DFT results

With MACE-MPA-0 (machine-learned potential), we obtain for HfTi2ZrN4 (space group P3m1) (remark: without LO-TO splitting) a highest zone-center phonon of 620 cm⁻¹.

Calculations on MoRuNi2 (space group Pmm2) with DFT-PBEsol yield a Poisson's ratio (Hill average) of 0.329, a longitudinal speed of sound in a polycrystal of 6.273 km/s, a transverse speed of sound in a polycrystal of 3.167 km/s and an elastic Debye temperature of 458.1 K.

Calculations on hexagonal BaBr2 (+1.5% strain applied along the [1-100] axis) with DFT-r2SCAN yield a mean transverse strain of -0.507 %.

Calculations on PdBaSb (space group No. 187) with DFT-HSE06 yield a formation energy of -1.09 eV per atom.

With DFT-PBEsol, we obtain for YSbV2O8 (space group No. 3) a volume of 14.5 Å³ per atom.

With DFT-HSE06, we obtain for TiY3N4 (space group Pm) a formation energy of -1.61 eV per atom.

With DFT-HSE06, we obtain for PtSn2Hf2S10 (space group No. 164) a calculated band gap of 1.53 eV.

With DFT-r2SCAN, we obtain for Zn3CdBe3S7 (space group No. 160) a volume of 18.1 Å³ per atom.